r2SCAN+rVV10 run on monoclinic SnAg2K2Se4 (No. 13) finished: average Bader charge of K = 0.82 e, average Bader charge of Ag = 0.26 e, average Bader charge of Sn = 1.27 e, average Bader charge of Se = -0.86 e
r2SCAN run on Ca2Te2O7 (Cm) finished: average Bader charge of Ca = 1.64 e, average Bader charge of Te = 2.82 e, average Bader charge of O = -1.28 e
r2SCAN+rVV10 run on tetragonal rubidium silver bismuth chloride (No. 87) finished: average Bader charge of Rb = 0.89 e, average Bader charge of Ag = 0.65 e, average Bader charge of Bi = 1.72 e, average Bader charge of Cl = -0.69 e
r2SCAN run on orthorhombic VSrTlO4 (No. 19) finished: average Bader charge of Tl = 0.75 e, average Bader charge of Sr = 1.67 e, average Bader charge of V = 2.22 e, average Bader charge of O = -1.16 e
r2SCAN+rVV10 run on monoclinic C4H10Cl4HfSe2 (No. 4) finished: average Bader charge of Hf = 2.37 e, average Bader charge of C = -0.20 e, average Bader charge of H = 0.08 e, average Bader charge of Se = 0.13 e, average Bader charge of Cl = -0.66 e
r2SCAN run on Co3Zn2 (R-3m) finished: average Bader charge of Co = -0.05 e, average Bader charge of Zn = 0.07 e
r2SCAN+rVV10 run on monoclinic AuBa6As2N (No. 14) finished: average Bader charge of Ba = 1.17 e, average Bader charge of Au = -1.42 e, average Bader charge of As = -1.87 e, average Bader charge of N = -1.84 e
r2SCAN run on YSc4Pd5 (P4/mmm) finished: average Bader charge of Y = 1.62 e, average Bader charge of Sc = 1.60 e, average Bader charge of Pd = -1.60 e
r2SCAN+rVV10 run on C2H2O4 (P21/c) finished: average Bader charge of C = 1.77 e, average Bader charge of H = 0.66 e, average Bader charge of O = -1.22 e
r2SCAN+U run on monoclinic Pu2Rb5F12 (No. 12) finished: average Bader charge of Rb = 0.91 e, average Bader charge of Pu = 2.58 e, average Bader charge of F = -0.81 e
r2SCAN run on monoclinic Al3Ga2Ag (No. 12) finished: average Bader charge of Ag = -0.75 e, average Bader charge of Ga = -0.65 e, average Bader charge of Al = 0.69 e
r2SCAN+rVV10 run on monoclinic C4H2CsN3O4 (No. 14) finished: average Bader charge of Cs = 0.91 e, average Bader charge of C = 1.12 e, average Bader charge of O = -1.26 e, average Bader charge of N = -0.53 e, average Bader charge of H = 0.61 e
r2SCAN run on orthorhombic Al4CuPdBa2 (No. 38) finished: average Bader charge of Ba = 1.16 e, average Bader charge of Pd = -2.85 e, average Bader charge of Cu = -2.08 e, average Bader charge of Al = 0.65 e
r2SCAN+rVV10 run on monoclinic YHBr3 (No. 13) finished: average Bader charge of Y = 2.09 e, average Bader charge of H = -0.01 e, average Bader charge of Br = -0.69 e
r2SCAN+rVV10 run on monoclinic RhBiCl6 (No. 5) finished: average Bader charge of Bi = 1.75 e, average Bader charge of Rh = 1.01 e, average Bader charge of Cl = -0.46 e
r2SCAN+rVV10 run on C7H7N3O2S (P-1) finished: average Bader charge of C = 0.22 e, average Bader charge of H = 0.27 e, average Bader charge of O = -0.52 e, average Bader charge of N = -0.77 e, average Bader charge of S = -0.09 e
r2SCAN run on orthorhombic GaRh3Y4 (No. 25) finished: average Bader charge of Y = 1.59 e, average Bader charge of Rh = -1.75 e, average Bader charge of Ga = -1.09 e
r2SCAN run on orthorhombic Au2Sb (No. 63) finished: average Bader charge of Au = -0.31 e, average Bader charge of Sb = 0.62 e
r2SCAN run on monoclinic Co3Fe5 (No. 12) finished: average Bader charge of Fe = 0.13 e, average Bader charge of Co = -0.21 e
r2SCAN run on monoclinic Rh3Dy2Si5 (No. 15) finished: average Bader charge of Dy = 1.63 e, average Bader charge of Rh = -1.33 e, average Bader charge of Si = 0.14 e
r2SCAN run on hexagonal Rh6ScSb4 (No. 187) finished: average Bader charge of Sc = 1.63 e, average Bader charge of Rh = -0.50 e, average Bader charge of Sb = 0.35 e
r2SCAN run on rhombohedral Pd7Sr3Si2 (No. 166) finished: average Bader charge of Sr = 1.35 e, average Bader charge of Pd = -0.80 e, average Bader charge of Si = 0.77 e
r2SCAN+rVV10 run on TiVS4 (C2/m) finished: average Bader charge of Ti = 1.82 e, average Bader charge of V = 1.59 e, average Bader charge of S = -0.85 e
r2SCAN run on monoclinic Tb3ONSe2 (No. 12) finished: average Bader charge of Tb = 1.96 e, average Bader charge of O = -1.41 e, average Bader charge of N = -1.79 e, average Bader charge of Se = -1.35 e
r2SCAN run on Y3Ge2 (P4/mbm) finished: average Bader charge of Y = 1.28 e, average Bader charge of Ge = -1.91 e
r2SCAN run on orthorhombic CaBiO4CF (No. 54) finished: average Bader charge of Ca = 1.68 e, average Bader charge of Bi = 2.01 e, average Bader charge of C = 2.37 e, average Bader charge of O = -1.30 e, average Bader charge of F = -0.84 e
r2SCAN run on monoclinic Au3SrSi2 (No. 12) finished: average Bader charge of Sr = 1.43 e, average Bader charge of Au = -0.77 e, average Bader charge of Si = 0.44 e
r2SCAN+U run on rhombohedral NiRa2Te3O12 (No. 166) finished: average Bader charge of Ra = 1.74 e, average Bader charge of Ni = 1.41 e, average Bader charge of Te = 3.44 e, average Bader charge of O = -1.27 e
r2SCAN+rVV10 run on monoclinic NpNa2SbTe4 (No. 10) finished: average Bader charge of Na = 0.85 e, average Bader charge of Np = 1.66 e, average Bader charge of Sb = 0.74 e, average Bader charge of Te = -1.02 e
r2SCAN run on trigonal Ta2CaRa3O9 (No. 164) finished: average Bader charge of Ra = 1.63 e, average Bader charge of Ca = 1.58 e, average Bader charge of Ta = 2.95 e, average Bader charge of O = -1.37 e
r2SCAN run on tetragonal PtPd4La2Ge3 (No. 115) finished: average Bader charge of La = 1.65 e, average Bader charge of Pd = -0.62 e, average Bader charge of Pt = -0.79 e, average Bader charge of Ge = 0.00 e
r2SCAN run on AcAlMoO6 (P312) finished: average Bader charge of Al = 2.59 e, average Bader charge of Ac = 2.43 e, average Bader charge of Mo = 2.89 e, average Bader charge of O = -1.32 e